DFT results

At the rev-vdW-DF2//r²SCAN+rVV10 level, the etch step (*Sb)2(*SbH)GaCl → the surface without it + GaCl(g) (GaCl leaving; once the site has reacted with 1 HCl) on clean (110) surface of GaSb (surface area of 1.58 nm² per cell) (remark: not checked against measurements; it's only for a move to another site) shows an energy change of the surface reaction up to the adsorbed products, without desorption of 0.70 eV.
At the PBEsol ΔSCF on r²SCAN+rVV10 geometries level, a Cl atom (bonded to 2 Hf of the surface) of reacted SiCl4 (split into Cl3Si (on O) and Cl (on Hf)) on amorphous HfO2 surface at a coverage of 6.7 F atoms per nm² (adsorbate coverage of 0.84 per nm²) (remark: not checked against measurements; one small patch, and a learned potential made the glass; the surface is metastable, as it has a lower form; other products may be lower) shows a Cl 2p3/2 XPS chemical shift referenced to the Cl atom bonded to Si in the free SiCl4 molecule of -2.76 eV.
At the ωB97M-V/C-PCM//B3LYP-D4 level, the scission by aqueous HF2⁻ of the Zr–N bond in a ZrF3-NH2 cluster modeling the oxidized surface of zirconium nitride (extra explicit waters: 3, etchant: 1 M, path: new group binds to the metal first) (remark: this method missed its lab check; the change with temperature is unreliable; the metal has fewer neighbors than in many solids, so may react far more easily than its film; the metal may hold too few waters; ωB97M-V's barriers on metals are below measured ones) shows a base-10 logarithm of the per-bond Eyring rate in s⁻¹ at 80 °C and an etchant concentration of 1 mol L⁻¹ of 7.2.
According to HSE06 on r²SCAN geometries, an In atom (neighbours O at 2.14, 2.14, 2.17, 2.22, 2.24 and 2.32 Å; nearest metal Zn at 3.09 Å; 4.32 Å from the defect) at an O vacancy holding one H (charge 0; as H on metal; the missing O was bonded to 3 In; nearest metals In at 2.3 Å, In at 2.3 Å, In at 3.0 Å, Zn at 3.2 Å and Ga at 3.2 Å) in reduced-density amorphous InGaZnO4 (ρ = 4.75 g cm⁻³) (remark: a learned potential made the glass; this form is never the stable one in HSE06) has a s-like net spin within the atom's PAW radius of 0.001 electrons, an on-site p spin magnetisation within the PAW radius of 0.000 electrons and a spin-up minus spin-down d occupation in the atom's PAW sphere of 0.000 electrons.
At the r²SCAN ΔSCF on HSE06 geometries level, a Zn atom (bonded to 4 O at 1.94 to 2.14 Å; 2.8 Å from the defect's centre; 0.4 Å into the amorphous InGaZn4O7 from the interface) at an O vacancy with added F (charge +1; 1.0 Å into the amorphous InGaZn4O7 from the interface) in a stack of amorphous Al2O3 on an amorphous InGaZn4O7 substrate (remark: atoms' shifts narrowly missed their lab check; one small model of the interface; includes a wider rearrangement of the stack) shows a Zn 2p core-level shift relative to the same atom in the defect-free structure of 0.81 eV.
According to optB88-vdW on rev-vdW-DF2 geometries, an ordered monolayer of the thiol C6H6S (R-SH → RS* + H*, R = phenyl, H* on a surface anion) on bare (10-10) surface of GaN (packing density 2.43 molecules/nm², 2 per supercell) (remark: this kind of calculation missed its lab check; such changes were mostly too negative) has a coating-induced work function change Δφ from the vacuum level shift under flat-band conditions of -0.67 eV.
At the TASK level, an Al vacancy near the interface of pseudomorphic Al0.25Ga0.75N on GaN(0001) (6.1 Å into the Al0.25Ga0.75N from interface 2, the N face, (000-1), of GaN against Al0.25Ga0.75N, at a site bonded to 4 N) (remark: one site in one model; the same calculation in HSE06 missed its lab check) shows an effective U for charge state -1 of 0.40 eV.
At the DFT-HSE06 level, Sn(S) in stibnite diantimony trisulfide (4c site, 3 antimony neighbours, average distance 2.75 Å, chemical potentials fixed at the pure-element values) (remark: not checked against measurements) shows a midgap formation energy of 1.53 eV, a favoured charge state with the Fermi energy at the middle of the band gap of 0.00 e, a defect formation energy of the +4 charge state for EF at the valence band edge of -1.97 eV, a defect formation energy of the 0 charge state for EF at the valence band edge of 1.53 eV and a defect formation energy of the -2 charge state for EF at the valence band edge of 4.37 eV.
At the DFT-r2SCAN level, Na(Zn) in ordered ZnSe0.25S0.75 (P-43m) (atomically ordered alloy) shows an unpaired-electron count n_unp at a net charge of 0 of 1 and an unpaired-electron count n_unp at a net charge of -1 of 0.0.
According to HISS + transition-state theory with r²SCAN prefactors, interstitial hydrogen in amorphous indium gallium zinc oxide (In:Ga:Zn = 3:1:1) (sample #2, 168 atoms) (remark: a learned potential made the glass; the activation energy is too high, to judge by measurements) has an Arrhenius pre-exponential of the diffusivity as log10(D0 in cm²/s), q = +1, T = 100–400 °C of -1.1.
According to r²SCAN+rVV10, a capacitor stack at 0 V (film: wurtzite ZnO (0001), both electrodes: Co (0001)) (8-cation-plane film, A3 (hcp) Co strained to the film's in-plane lattice, idealized abrupt single-domain geometry) (remark: this method missed its lab check; an electrode reconstructed; carriers spilled into the film in r2SCAN+rVV10, so barriers and fields reflect a pinned band edge, not the interface; includes any change in the interface's bonding) has a switching-induced shift of the electron injection barrier (P away from minus toward the electrode) of -1.01 eV and a λ_eff of -0.049 Å.
At the PBEsol on HSE06 geometries level, V(N)-C(B) in h-boron nitride (P6_3/mmc) (at the measured lattice, charge +1, spin 1/2, about C2v symmetry, nucleus: C with 2 N at 1.32 Å, part of the defect and with the most spin) shows a ¹³C isotropic hyperfine parameter a_iso of 542 MHz, a ¹³C anisotropic hyperfine parameter b (A∥ = a + 2b) of 48.6 MHz and an atomic spin population (Voronoi partitioning) of 0.538 electrons.
According to PBEsol ΔSCF on r²SCAN+rVV10 geometries, a Ti atom (in C6H18N3Ti; bonded to 3 N, and to Ge of the surface) of the adsorbed product of the step Ti(NMe2)4 → Ti(NMe2)3* + NMe2* on bare Ge(100) in the p(2×2) buckled-dimer reconstruction (adsorbate coverage of 0.78 per nm²) (remark: not checked against measurements; the product may have lower forms; less sure, as electrons probably drifted into a level that the hole pulls down; less sure for a transition metal in a compound) has a core-level Ti 2p3/2 binding-energy shift (relative to Ti bonded to 4 N in gaseous Ti(NMe2)4) of -0.17 eV.
At the r²SCAN+rVV10//rev-vdW-DF2 level, the reaction HCOOH* → HCOO* + H* on Mo(110) precovered with 2.9 (CH3)3CN per nm² (1.75 nm² cell) (remark: not checked against measurements) shows a reaction energy with each species adsorbed separately of -1.54 eV.
At the ωB97X-D3(BJ) level, the gas-phase abstraction SiH(N(CH3)2)3 + Br → Si(N(CH3)2)3 + HBr shows an internuclear separation of the reacting Si–H bond in the first reactant of 1.49 Å, a Mayer bond order (MBO) of the reactive Si–H bond in the first reactant of 0.97 and a Hirshfeld partial charge on the Si atom of the first reactant of 0.41 e.
At the HSE06 on r²SCAN geometries level, an O atom (neighbours Zn at 1.88 Å (which has 4 O), In at 2.06 Å (3 O), In at 2.14 Å (5 O); 2.91 Å from the defect) at an O vacancy with one H 3.6 Å away (charge 0; as H on metal; the missing O was bonded to 2 In and 2 Zn; the metals nearest to the vacant site are In at 1.9 Å, In at 2.2 Å, Zn at 2.3 Å, Zn at 2.5 Å and In at 3.5 Å) in amorphous In-Ga-Zn oxide (In:Ga:Zn = 1:1:4) (remark: a learned potential made the glass; it may ionize in a larger cell; this form is never the stable one in HSE06) shows a s-like net spin within the atom's PAW radius of 0.008 electrons and an on-site p spin magnetisation within the PAW radius of 0.061 electrons.